We ran r2SCAN on interstitial H in amorphous In-Ga-Zn oxide (In:Ga:Zn = 5:1:3) (168-atom sample no. 5, Fermi level at the conduction band minimum, against ½H2) (remark: a learned potential made the glass; the activation energy is too high, to judge by measurements) and found that its combined formation (lowest) and long-range migration energy, E_f + Eb, in the +1 charge state is -0.21 eV. We ran BEEF-vdW on rev-vdW-DF2 geometries on an ordered monolayer of the alcohol C12H26O (R-OH → RO* + ½ H2, R = dodecyl) on bare NiAl(110) (remark: this kind of calculation missed its lab check) and found that its packing density with the lower energy per molecule (3.46 vs. 4.33) is 4.33 molecules/nm². When substitutional Rh at the Ti site 0.2 Å below the Si/Ti-terminated Ti5Si3(0001) surface is calculated with BEEF-vdW on rescaled rev-vdW-DF2 geometries (remark: the same calculation in rev-vdW-DF2 missed its lab check on pure metals), the substitutional energy of Rh at the Ti site (μ_Rh and μ_Ti from the pure solids) is -0.63 eV and the energy of segregation from the corresponding site 5.1 Å deep to this site (negative if favorable) is -0.98 eV. When the reaction Br* + H* → HBr(g) (recombinative desorption) at the two atoms of one dimer (Ge-Br and Sn-H) on otherwise Cl-passivated Ge(001)-2×1 surface (surface cell area 2.56 nm²) is calculated with HSE06-D3(BJ)//r²SCAN+rVV10 with a ωB97M-V cluster correction (remark: r2SCAN+rVV10 missed its lab check on barriers), the activation energy is 1.66 eV, the activation energy of the reverse reaction starting from the adsorbed products is 0.52 eV and the ΔE‡_overall, largest rise from any state to a subsequent one, desorption step included is 1.79 eV.